DFT results

Q: What does GGA-PBEsol give for TiTa$_{3}$Si$_{2}$ (Cmmm)?
A: The net moment is 0.0 μB/atom.

Q: What does HSE give for TlZnScSe$_{3}$ (Cmcm)?
A: The theoretical least direct gap is 2.54 eV, the theoretical band gap with spin-orbit coupling is 2.16 eV and the density is 5.94 g/cm³.

Task: estimate the r²SCAN result for Si$_{2}$AsPCl$_{2}$ (P3).
Answer: energy of formation -0.6 eV/atom

Q: What does r²SCAN+rVV10 give for Ba$_{3}$Ge$_{2}$N$_{2}$ (P2$_{1}$/m)?
A: The density is 5.43 g/cm³, the energy above competing phases is -25 meV/atom, the cohesive energy is 4.29 eV/atom and the states at Fermi level is 0.20 per eV per atom.